Within DFT-r2SCAN, Eu3Pt7B2 (R-3m) is found to have a b* of 4.
Within DFT-r2SCAN, CoPt$_{5}$ (Cmmm) is found to have a L* value of 87, a CIELAB a* (+ red, − green) of 1, a b* of 1 and a chroma (C*$_{ab}$) of 1.
Within DFT-r2SCAN, MgNi$_{6}$In$_{5}$ (Immm) is found to have a b* of 7.
Within DFT-r2SCAN, Co7Ir (Fm-3m) is found to have a b* of 3 and a chroma (C*$_{ab}$) of 3.
Within DFT-r2SCAN, Mn3Co (I4/mmm) is found to have a CIELAB a* (+ red, − green) of -1, a b* of -3 and a chroma (C*$_{ab}$) of 3.
Within DFT-r2SCAN, ordered CoGa$_{0.75}$Al$_{0.25}$ (P4/mmm) is found to have a CIELAB a* (+ red, − green) of 1.
AmOCl (P4/nmm) was studied in DFT-r2SCAN, where its chroma (C*$_{ab}$) equals 4.
Within DFT-r2SCAN, V2AuAl (I4/mmm) is found to have a CIELAB a* (+ red, − green) of -1.
Cu7Ag (Fm-3m) was studied in DFT-r2SCAN, where its b* equals 9 and its chroma (C*$_{ab}$) equals 9.
Within DFT-r2SCAN, Zr$_{3}$Au$_{2}$Al (Fd$\bar{3}$m) is found to have a CIELAB a* (+ red, − green) of 2.
Within DFT-r2SCAN, Ni$_{3}$Pt$_{2}$ (R$\bar{3}$m) is found to have a L* value of 88, a CIELAB a* (+ red, − green) of 0.00, a b* of 3 and a chroma (C*$_{ab}$) of 3.
CuNi2O4 (Fd-3m) was studied in r2SCAN+U, where its b* equals 4.